| Crystal | Symmetry | Method | Permittivity at 633 nm (ε1) | Permittivity at 633 nm (ε2) |
|---|---|---|---|---|
| NiRu2Pt2 | I4/mmm | r2SCAN | -25 | 40 |
| RuRhPt | Imm2, orthorhombic | r2SCAN | -33 | 39 |
| Sc3Ru3GeP2 | P-62m, hexagonal | r2SCAN | 4.6 | 21 |
| ZrNi6Zn6 | Immm | r2SCAN | -11 | 18 |